Computed values

polar orthorhombic (Pca21) HfO2 with Sc on 3.12% of the cation sites and H on 1.56% of the anion sites (stress-free, one quasi-random Hf31ScO63H cell, uniform polarization reversal with the polar and spacer layers swapping roles) was studied in PBEsol (remark: the same calculation in r2SCAN+rVV10 missed its lab check; another path to the same state is lower; real films switch at far lower fields), where its intrinsic coercive field for forward switching, from the steepest slope of the energy path equals 17.5 MV/cm and its intrinsic coercive field from the maximum slope of the switching path, backward equals 16.3 MV/cm.

a freestanding (011)-oriented ZrO₂ thin film 8 cation layers thick, cut from the ferroelectric orthorhombic Pca2_1 phase (unpassivated film, in-plane lattice biaxially strained by -1.5%, c is the polar axis) was studied in r2SCAN+rVV10 (remark: this method missed its lab check; it may have no barrier to the lower form; only metastable), where its cation layer 7–8 spacing change vs. bulk (layer 1 at the positive polar face) equals -15.0 %.

Within HSE06, the V(O)-Y(Hf) complex in monoclinic HfO₂ (ground-state configuration in each charge state) (remark: not checked against measurements) is found to have a trace of the relaxation volume tensor for q = -1, E_F at the VBM of 4.3 Å3, a relaxation volume ΔV_rel of the -1 charge state, Fermi energy at the conduction band edge of 4.2 Å3, a formation energy shift per percent of tensile biaxial (001) strain, q = -1, at E_F = E_V of -108 meV/% and a rate of change of formation energy with axial tensile strain, stress applied along [100] only, charge -1, electron chemical potential at the valence band maximum of -56 meV/%.

Al₃V in I4/mmm, tetragonal (D0₂₂-type, tensile strain along [110] with all other stress components relaxed) was studied in PBEsol, where its true tensile stress at 1% strain equals 2.87 GPa, its true tensile stress at 2.5% strain equals 6.71 GPa, its true tensile stress at 5% strain equals 12.0 GPa, its true tensile stress at 7.5% strain equals 16.2 GPa, its true tensile stress at 10% strain equals 19.3 GPa and its true tensile stress at 12.5% strain equals 21.7 GPa.

the initial intermediate of Cd-Se bond oxidation by Br₂ in the CdSe cluster Cd(OH)(H₂O)₂-SeH in water (3 further explicit waters, etchant at 1 mol/L, multistep oxidation; at this point: with the bond whole and no new group other than water on the metal) was studied in ωB97M-V/SMD//B3LYP-D4 (remark: a structure keeps a stray imaginary mode), where its Wiberg bond order between the central Cd and the leaving Se equals 0.17, its partial charge on the central Cd from IAO population analysis equals 1.53 e and its partial charge on the leaving selenium from intrinsic atomic orbital analysis equals -0.02 e.

A surface Ta atom (bonded to H and 5 N; 0.7 Å below the adsorbate-free surface's top heavy atom; one of 2 alike) beside intact adsorbed SiH2(NEt2)2 on bare, distorted (100) surface of cubic TaN (0.65 nm⁻² coverage) was studied in r2SCAN ΔSCF on r2SCAN+rVV10 geometries (remark: its lab check passed, but had no case like this; the thin slab distorts; the surface is metastable, as it has a lower form; the slab is probably too thin, so it may be 0.4 eV off), where its Ta 4f7/2 binding energy shift relative to the substrate peak equals -0.30 eV, its Ta 4f7/2 BE shift from the substrate line (initial-state part only) equals -0.43 eV and its core-hole screening contribution to the Ta 4f7/2 BE shift relative to the substrate signal equals 0.13 eV.

Within r2SCAN+rVV10, the reaction Ga-O + HF → Ga-F + H-O of one molecule with one Ga-O bond in glassy Ga₂O₃ (a single 1.78 Å bond, picked for its low product energy, between the attacked Ga (bound to 4 O) and the leaving O (bound to 2 Ga, bond angle 140°)) (remark: a learned potential made the glass; other bonds change too; the molecule falls apart with no barrier; the attacked bond doesn't fully break) is found to have a change in zero-point energy on reaction (from the free molecule and the empty glass) of 0.12 eV.

an added Be atom in a-Ta₅₀C₂₅N₂₅ (largest interstitial voids as initial sites, relaxed, arithmetic mean over sites) was studied in PBEsol on r2SCAN geometries (remark: not checked against measurements; a learned potential made the glass; the glass settled further at some sites; an estimate, as the glass settled further at some sites), where its heat of solution relative to bulk Be equals -0.43 eV.

Al on C's site next to Sn on C's site in C in Fd-3m (charge 0, spin 1/2, about Cs symmetry, nucleus: C with 4 C at 1.52 to 1.55 Å, 4.19 Å from the atom with the most spin) was studied in r2SCAN on HSE06 geometries (remark: in a test radical the isotropic part was over 25% off the all-electron value), where its isotropic ¹³C hyperfine coupling constant equals 15.5 MHz and its ¹³C anisotropic hyperfine parameter b (A∥ = a + 2b) equals 1.13 MHz.

Al GB diffusion in fcc Cu (along the Σ3(112)[11̄0] STGB) was studied in r²SCAN (remark: this method missed its lab check), where its solute segregation energy from the preferred site in bulk copper (negative for binding) equals -0.09 eV.

Within r2SCAN+rVV10, the reaction O-Co(EtCp)* + H2O → O-Co(OH)* + EtCpH (co-reactant's ligand exchange; following O-H* + Co(EtCp)2 → O-Co(EtCp)* + EtCpH; the grafted Co is bonded to one O and one OH of the surface) on α-cristobalite SiO₂(101) terminated by 4.9 non-geminal single silanol groups per nm² (in-plane supercell area 1.63 nm²) is found to have a d(Co-O) of the new bond, product of 1.83 Å.

a wurtzite Al₀.₇₅Sc₀.₂₅N(0001) capacitor with short-circuited V(110) electrodes (8 layers of cations, ordered alloy, minority-cation zigzag chains, bcc V electrode at the film's in-plane lattice constant, monodomain) was studied in r2SCAN+rVV10 (remark: this method missed its lab check; the electrode is strained by up to 5.3%; an interface reacted; includes any change in the interface's bonding), where its change in electron Schottky barrier height on polarization reversal (P away from minus toward the electrode) equals -0.60 eV and its effective screening length of the metal–ferroelectric interface equals -0.022 Å.